DFT results

At the TASK level, Al2Ga4PAs5 (Pmm2, #25) (remark: doubtful) shows a me* of 0.20 m0. According to LDA, CsPbSb (R3m, #160) (remark: doubtful) has a me* of 0.25 m0. According to PBEsol, Ba2SnS3 (C2/c, #15) has a me* of 0.62 m0. According to HSE06, ordered Ga0.75Al0.25P0.5Sb0.5 (R3m, #160) (remark: doubtful: the gap is so narrow that the bands may be inverted) has a me* of 0.09 m0. According to LDA (VWN), RbBeSb (P-6m2, #187) has a me* of 0.24 m0. According to PBEsol, Cs2Ag2ZrS4 (C222, #21) (remark: doubtful) has a me* of 0.55 m0. According to PBEsol, Li2SrGeSe2S2 (Fmm2, #42) has a me* of 0.40 m0. At the PBEsol+U level, NaScTi2O6 (R3, #146) (remark: doubtful) shows a me* of 1.71 m0. According to HLE17, NbCoSi (F-43m, #216) has a me* of 0.19 m0. According to SCAN, Rb2Li2PbO4 (C2/m) has a me* of 0.46 m0. According to r2SCAN+D3(BJ), RbIBr (C2/m, #12) has a me* of 0.83 m0. According to LDA, CaMg2In2N4 (Cm, #8) has a me* of 0.14 m0. According to PBEsol, LiBeAs (P6_3mc, #186) has a me* of 0.41 m0. According to r2SCAN, Cs2CdO2 (I4/mmm, #139) has a me* of 0.67 m0. At the PBEsol level, ordered Mg0.5Zn0.5S0.875Se0.125 (P3m1, #156) shows a me* of 0.19 m0. At the r2SCAN level, Ga3B4As7 (R3m, #160) (remark: doubtful) shows a me* of 0.23 m0. According to mBEEF, ordered RbMgP0.5As0.5 (P4mm, #99) has a me* of 0.21 m0. According to HSE06, LuInB2O6 (R-3, #148) has a me* of 0.55 m0. According to r2SCAN, SrInBi (P3m1, #156) (remark: doubtful: the gap is so narrow that the bands may be inverted) has a me* of 0.22 m0. At the LDA level, Sr2BN2H (R-3m) (remark: doubtful) shows a me* of 0.46 m0. At the optPBE-vdW level, GaBP2 (R3m) shows a me* of 0.33 m0. At the PBEsol level, CsSrSb (P4/nmm, #129) shows a me* of 0.21 m0. According to r2SCAN, KTlI2 (R3m) has a me* of 0.37 m0. According to r2SCAN, Li4Ag3AuS4 (C2/m, #12) has a me* of 0.52 m0. At the LDA level, MgHg2Te3 (Cmc2_1, #36) shows a me* of 0.03 m0. According to r2SCAN, K3AuSeS (R3c, #161) has a me* of 0.47 m0. At the r2SCAN+SOC level, ordered Rb2Sr2As0.5P0.5Bi (I4mm, #107) shows a me* of 0.21 m0. At the PBEsol level, KTlInNbTe4 (I222) shows a me* of 0.77 m0. According to PBEsol, NaLi2YAs2 (P-3m1, #164) (remark: doubtful: the gap is so narrow that the bands may be inverted) has a me* of 0.41 m0. At the r2SCAN level, BeCdGe2P4 (I-4, #82) shows a me* of 0.27 m0. At the r2SCAN level, Pb4CdSTe4 (R3m, #160) (remark: doubtful) shows a me* of 0.16 m0. According to AM05, Zn5CdTe6 (P31m) has a me* of 0.09 m0.